First-principles data

NaCuSe [P4/nmm] was studied in DFT (r2SCAN), where its Na phonon band center equals 164 cm^-1, its Cu phonon band center equals 81 cm^-1 and its Se phonon band center equals 130 cm^-1. MnSc₂HfS₆ (manganese scandium hafnium sulfide) [R3] was studied in DFT (r2SCAN), where its Mn phonon band center equals 131 cm^-1, its Sc phonon band center equals 205 cm^-1, its Hf phonon band center equals 109 cm^-1 and its S phonon band center equals 236 cm^-1. Within r2SCAN+rVV10, La₃AlVSe₇ (lanthanum aluminum vanadium selenide) [P6₃] is found to have a La phonon band center of 104 cm^-1, an Al phonon band center of 321 cm^-1, a V phonon band center of 190 cm^-1 and a Se phonon band center of 140 cm^-1. Ag6GeO4(SeO4) [I41/amd] was studied in DFT (r2SCAN), where its Ag phonon band center equals 97 cm^-1, its Ge phonon band center equals 277 cm^-1, its Se phonon band center equals 324 cm^-1 and its O phonon band center equals 424 cm^-1. Within DFT (r2SCAN), CuMg30AlO32 [P4/mmm] is found to have a Cu phonon band center of 115 cm^-1, a Mg phonon band center of 351 cm^-1, an Al phonon band center of 399 cm^-1 and an O phonon band center of 449 cm^-1. Within r2SCAN+rVV10, magnesium chloride diammoniate [Imma] is found to have a Mg phonon band center of 255 cm^-1, a N phonon band center of 544 cm^-1, a H phonon band center of 1694 cm^-1 and a Cl phonon band center of 153 cm^-1. Within r2SCAN+U, Sr2FeUO6 [P21/c] is found to have a Sr phonon band center of 129 cm^-1, a Fe phonon band center of 196 cm^-1, a U phonon band center of 172 cm^-1 and an O phonon band center of 358 cm^-1. Within r2SCAN+rVV10, beta-hafnium nitride iodide is found to have a Hf phonon band center of 150 cm^-1, a N phonon band center of 531 cm^-1 and an I phonon band center of 108 cm^-1. MgBe₂S₃ (magnesium beryllium sulfide) [Cc] was studied in DFT (r2SCAN), where its Mg phonon band center equals 278 cm^-1, its Be phonon band center equals 471 cm^-1 and its S phonon band center equals 274 cm^-1. LaFeSi (lanthanum iron silicide) [P4/nmm] was studied in DFT (r2SCAN), where its La phonon band center equals 97 cm^-1, its Fe phonon band center equals 172 cm^-1 and its Si phonon band center equals 267 cm^-1. Co₂GeS₄ [Fd3̄m] was studied in DFT (r2SCAN), where its Co phonon band center equals 206 cm^-1, its Ge phonon band center equals 169 cm^-1 and its S phonon band center equals 247 cm^-1. NaCo(SO₄)F·2H₂O [P2₁/m] was studied in r2SCAN+U, where its Na phonon band center equals 163 cm^-1, its Co phonon band center equals 210 cm^-1, its H phonon band center equals 1709 cm^-1, its S phonon band center equals 674 cm^-1, its O phonon band center equals 474 cm^-1 and its F phonon band center equals 284 cm^-1. Within DFT (r2SCAN), ScGaO₃ (scandium gallium oxide) [P6₃cm] is found to have a Sc phonon band center of 273 cm^-1, a Ga phonon band center of 250 cm^-1 and an O phonon band center of 461 cm^-1. Sr₅Si₂P₆ [Pbam] was studied in r2SCAN+rVV10, where its Sr phonon band center equals 118 cm^-1, its Si phonon band center equals 299 cm^-1 and its P phonon band center equals 244 cm^-1. Within DFT (r2SCAN), KNaO (potassium sodium oxide) [P4/nmm] is found to have a K phonon band center of 121 cm^-1, a Na phonon band center of 222 cm^-1 and an O phonon band center of 270 cm^-1. Within DFT (r2SCAN), Na₄WO₅ (sodium tungsten oxide) [P1̄] is found to have a Na phonon band center of 220 cm^-1, a W phonon band center of 183 cm^-1 and an O phonon band center of 443 cm^-1.